Q: What does r2SCAN give for the Σ33 (225)[1-10] symmetric tilt grain boundary in rock-salt TiN?
A: The shortest N-N distance is 2.54 Å, the shortest N-Ti distance is 1.90 Å and the shortest Ti-Ti distance is 2.67 Å.

Q: What does r2SCAN give for the Σ19 (32-50) twin boundary in WC-type TaN (remark: a lower structure may exist)?
A: The shortest N-N distance is 2.65 Å, the shortest N-Ta distance is 2.10 Å and the shortest Ta-Ta distance is 2.73 Å.

Q: What does r2SCAN give for the Σ3 (55-1)/(117)[1-10] asymmetric tilt grain boundary in rock-salt ZrN (remark: may include another fault beside the boundary; a lower structure may exist)?
A: The shortest N-N distance is 2.78 Å, the shortest N-Zr distance is 2.15 Å and the shortest Zr-Zr distance is 3.05 Å.